Q: What does HSEsol give for TlAu3S2 (space group P-3m1)?
A: The theoretical band gap is 1.24 eV.